cubic diamond (C), Al(C)–N(C) center, q = -1, point group Cs
functional: r²SCAN
mean separation of the defect's nitrogen atom from 2 neighbouring carbon atoms: 1.411 Å
net spin magnetic moment: 1 Bohr magnetons